MS-B86bl run on CuAsSe4 (C2/c) finished: N(E) within ~0.4 eV of E_F = 0.215 states/eV per atom
DFT-r2SCAN run on AgCuAuI2Br2 (Ama2) finished: N(E) within ~0.4 eV of E_F = 0.758 states/eV per atom, energy relative to the C2 ordering = 12.91 meV atom⁻¹
DFT (LDA) run on URh2Si2 (uranium rhodium silicide) (Fmmm) finished: N(E) within ~0.4 eV of E_F = 1.569 states/eV per atom, highest spin magnetic moment among all atomic sites = 1.563 Bohr magnetons; vs measured: URh2Si2 (ThCr2Si2 type, I4/mmm): ordered moment = 1.95 μB (for U)
BEEF-vdW run on Ta2Nb2MoP5 (P-6m2), -0.75% uniaxial strain along [11-20] finished: N(E) within ~0.4 eV of E_F = 0.313 states/eV per atom
DFT-PBEsol run on PdV7Ge4 (palladium vanadium germanide) (P-3m1) finished: N(E) within ~0.4 eV of E_F = 0.986 states/eV per atom
r2SCAN+rVV10 run on TiMo3S4Se4 (P3m1) finished: N(E) within ~0.4 eV of E_F = 0.125 states/eV per atom
DFT-r2SCAN run on In5AlP2As4 (P4mm), +1% uniaxial strain along [110] finished: N(E) within ~0.4 eV of E_F = 0.418 states/eV per atom
DFT-HSE06 run on Ba3Cu6SiGe2 (C2/m), +2.25% biaxial strain in the (001) plane finished: N(E) within ~0.4 eV of E_F = 0.282 states/eV per atom, ⟨σ_∥⟩ (tension positive) = 3.042 GPa
DFT-PBEsol run on Sr2PdLiAs2 (Amm2) finished: N(E) within ~0.4 eV of E_F = 0.537 states/eV per atom
vdW-DF-cx run on MgCoNi3O8 (R-3m), +3% biaxial strain in the (11-20) plane finished: N(E) within ~0.4 eV of E_F = 0.697 states/eV per atom
DFT-r2SCAN run on PdSn3P4 (palladium tin phosphide) (Pc) finished: N(E) within ~0.4 eV of E_F = 0.248 states/eV per atom, energy relative to the I-42m ordering = 50.42 meV atom⁻¹
DFT (LDA) run on L12-ordered CoPt3, parallel spin alignment finished: N(E) within ~0.4 eV of E_F = 1.363 states/eV per atom, spin polarisation near the Fermi level = -38.29 %, highest spin magnetic moment among all atomic sites = 1.759 Bohr magnetons; vs measured: CoPt3 (Cu3Au type, Pm-3m): ordered moment = 1.64 μB (for Co, atomically ordered)
rMS-RPBEl run on InB7P6As2 (P3m1), ε_biax = +0.8% in the (0001) plane finished: N(E) within ~0.4 eV of E_F = 0.110 states/eV per atom
LAK run on Ti3Re8Al (P3m1) finished: N(E) within ~0.4 eV of E_F = 0.705 states/eV per atom
PBEsol+SOC run on LaIrSbO6 (P-31c) (remark: doubtful: the average over energy may be far from the value at the Fermi level itself, and can even change the other way) finished: N(E) within ~0.4 eV of E_F = 0.387 states/eV per atom
HSE12s run on Co2Ge (Pnma), spins ferromagnetic finished: N(E) within ~0.4 eV of E_F = 0.240 states/eV per atom, spin polarisation near the Fermi level = -3.60 %, highest spin magnetic moment among all atomic sites = 1.960 Bohr magnetons
DFT-HSE06 run on Ag2SiTe3 (Cm), [100], [010] shear strain component = +2.25% finished: N(E) within ~0.4 eV of E_F = 0.244 states/eV per atom
DFT-PBEsol run on intermetallic Fe5Co6Ga (Cmmm), [001], [010] shear strain component = +2.25% finished: N(E) within ~0.4 eV of E_F = 0.768 states/eV per atom, spin polarisation near the Fermi level = -57.39 %, highest spin magnetic moment among all atomic sites = 2.776 Bohr magnetons, total energy per atom referenced to zero strain = 2.664 meV atom⁻¹, shear stress σ_s = 3.405 GPa
r2SCAN-L run on C18H10F2N2Se4 (P-1) finished: N(E) within ~0.4 eV of E_F = 0.096 states/eV per atom
r2SCAN+SOC run on Ti4Mn2Rh4Au2Al3Ga (Fmm2) finished: N(E) within ~0.4 eV of E_F = 0.373 states/eV per atom
DFT-PBEsol run on KV2S2O (P4/mmm), -0.8% biaxial strain in the (001) plane finished: N(E) within ~0.4 eV of E_F = 0.330 states/eV per atom, highest spin magnetic moment among all atomic sites = 1.276 Bohr magnetons, total energy per atom referenced to zero strain = 1.946 meV atom⁻¹, ⟨σ_∥⟩ (tension positive) = -2.305 GPa
SOGGA run on V2Co4PtGeSi4 (I4mm), at 5 GPa finished: N(E) within ~0.4 eV of E_F = 0.692 states/eV per atom, spin polarisation near the Fermi level = 7.82 %, highest spin magnetic moment among all atomic sites = 0.415 Bohr magnetons
SCAN+rVV10 run on Cu2CdSiSe4 (Ama2) finished: N(E) within ~0.4 eV of E_F = 0.337 states/eV per atom
rMS-RPBEl run on intermetallic Ir4Mn (C2/m), pressurized to 8 GPa finished: N(E) within ~0.4 eV of E_F = 0.821 states/eV per atom, highest spin magnetic moment among all atomic sites = 2.930 Bohr magnetons
OFR2 run on Cu2ZnGeS4 (Ama2), +1.5% biaxial strain in the (100) plane finished: N(E) within ~0.4 eV of E_F = 0.315 states/eV per atom
r2SCAN+SOC run on intermetallic NbW2Mo8 (C2/m), ε_biax = -1.6% in the (010) plane finished: N(E) within ~0.4 eV of E_F = 0.501 states/eV per atom
DFT-PBEsol run on Fe11Si (Cmmm), spins ferromagnetic finished: N(E) within ~0.4 eV of E_F = 0.911 states/eV per atom, spin polarisation near the Fermi level = 19.32 %, highest spin magnetic moment among all atomic sites = 2.320 Bohr magnetons
DFT (LDA) run on Ta5S8 (tantalum sulfide) (C2/m), pressurized to 6 GPa finished: N(E) within ~0.4 eV of E_F = 0.347 states/eV per atom
mBEEF run on intermetallic Mg12Ag2AlGa (Cmmm), ε_biax = +0.5% in the (001) plane finished: N(E) within ~0.4 eV of E_F = 0.370 states/eV per atom
DFT (LDA) run on W2TiMoTe8 (tungsten titanium molybdenum telluride) (P3m1), [1-100] axis strained uniaxially by -1.6% finished: N(E) within ~0.4 eV of E_F = 0.315 states/eV per atom
DFT-PBEsol run on YCrGa5 (P4/mmm), spins alternating (001) planes finished: N(E) within ~0.4 eV of E_F = 0.438 states/eV per atom, highest spin magnetic moment among all atomic sites = 2.187 Bohr magnetons, ΔE vs. ferromagnetic start = -1.72 meV per Cr atom
DFT-PBEsol run on Cr4AlN3 (chromium aluminum nitride) (P6_3/mmc) finished: N(E) within ~0.4 eV of E_F = 0.931 states/eV per atom, spin polarisation near the Fermi level = 36.22 %, highest spin magnetic moment among all atomic sites = 2.125 Bohr magnetons